| formula | space group | case | method | total spin magnetic moment of the cell [Bohr magnetons] | highest spin magnetic moment among all atomic sites [Bohr magnetons] |
|---|---|---|---|---|---|
| HfSiC₂ | Cm, #8 | Nb-for-Hf substitution (site 1 of 2), 1 in every 8, with -1.5% equibiaxial strain parallel to (112̄0) in the ordered crystal's frame | r2SCAN meta-GGA | 1 | 0.095 |